Computed values

According to DD-RSH-CAM, a substitutional strontium impurity at the aluminum site in normal spinel MgAl2O4 (remark: this charge state isn't settled) has a distance between Sr and its nearest neighbor O in the +3 charge state of 2.20 angstrom and an off-center displacement of Sr (charge state +3) of 0.31 angstrom.